crystal & case & theory & remark & result \\
\hline
reaction Al(N(CH3)2)3* + TiCpCl3* → Al(N(CH3)2)3Cl* + TiCpCl2* on Al-terminated γ-TiAl(110) & - & optB88-vdW//rev-vdW-DF2 & the same calculation in rev-vdW-DF2 missed its lab check; close to its periodic image, so may depend on the cell's size & activation barrier from the separately adsorbed reactants 0.59 eV \\
the reaction MoF* + H* → Mo* + HF* on Si-terminated Mo3Si(110) & - & RPBE//rev-vdW-DF2 & the saddle is only one stage's, and another may be higher; DFT didn't follow the whole path & activation barrier from the separately adsorbed reactants 1.47 eV \\
reaction HI* + Br* → HBr* + I* on Mo(110) precovered with 6.2 I per nm² & supercell area of 1.12 nm² & rev-vdW-DF2 & this method missed its lab check on clean surfaces' barriers; only an estimate, as no saddle converged & activation barrier from the separately adsorbed reactants 1.64 eV; reverse activation barrier from the separately adsorbed products 1.66 eV; energy of the transition state less that on the clean surface, both relative to the gas 2.66 eV \\
reaction Al(C2H5)3Cl* + Ti(N(CH3)2)2Cl* → Ti(N(CH3)2)2(C2H5)Cl* + Al(C2H5)2Cl* on Al-terminated Al3Ti(110) & - & rev-vdW-DF2 & this method missed its lab check; only an estimate, as no saddle converged & activation barrier from the separately adsorbed reactants 1.07 eV \\
reaction ZrCp2* + H* → Zr(Cp)* + CpH* on Si-terminated ZrSi2(021) (axes c < a < b) & - & optB88-vdW//rev-vdW-DF2 & the same calculation in rev-vdW-DF2 missed its lab check; the path may rise further; only an estimate, as no saddle converged & activation barrier from the separately adsorbed reactants 1.84 eV \\
the reaction CH3CHC(O)CHCHCHCH* + O* → CH2CHC(O)CHCHCHCH* + OH* on Ni(111) & - & r²SCAN+rVV10//rev-vdW-DF2 & the same calculation in rev-vdW-DF2 missed its lab check; close to its periodic image, so may depend on the cell's size & activation barrier from the separately adsorbed reactants 1.16 eV \\
reaction RuCp2* + O* → Ru(Cp)* + cyclo[CH(O)CHCHCHCH]* on Ru(10-11) & - & RPBE//rev-vdW-DF2 & the path may rise further; only an estimate, as no saddle converged & activation barrier from the separately adsorbed reactants 1.60 eV \\
conversion of adsorbed CHCHCCHC and adsorbed oxygen into adsorbed CCHCCHC and adsorbed OH on Rh(111) & - & optB88-vdW//rev-vdW-DF2 & the same calculation in rev-vdW-DF2 missed its lab check & activation barrier from the separately adsorbed reactants 1.75 eV \\